Computed values

With HSE06 (partly with r2SCAN force constants) + T-matrix and Boltzmann transport, we obtain for Sn on Al's site in alpha-Al2O3 (R-3c) (charge -1, no free-carrier scattering, 1e20 defects/cm³, averaged over directions) (remark: the same calculation in r2SCAN missed its lab check on dopants that give free carriers; may not be converged in the phonon mesh) a lattice thermal conductivity at 300 K (with only the defect's mass change) of 28.8 W/(m K).
Calculations on MgBr(OH)(g) dissociating to MgBr(g) and OH(g) with PBE0-D3(BJ)//ωB97X-D3(BJ) (remark: not checked against measurements) yield a bond dissociation energy at 0 K of 4.35 eV.
With rev-vdW-DF2, we obtain for the band of the rock of CH2 bonded to C and Si (the higher in wavenumber of 2 such; one mode per cell) at the reacting site after the step O-H* + Si(nPr)(OMe)3 → O-Si(nPr)(OMe)2* + MeOH on amorphous SiO2 with a surface OH density of 4.1 nm⁻² (1.5 nm² cell) (remark: such values missed their lab check in r2SCAN+rVV10; one small patch, and a learned potential made the glass; the product may have lower forms) a harmonic wavenumber of 796 cm-1.
Calculations on a slab model of the tetragonal HfO2 (001) surface (P42/nmc, free-standing, 5 cation layers) (indexed on a 3.6 × 3.6 × 5.2 Å cell, bare) with PBEsol on r2SCAN+rVV10 geometries (remark: not checked against measurements) yield an energy of the crystal that it was cut from relative to the bulk monoclinic (P21/c) phase of 134.8 meV per cation.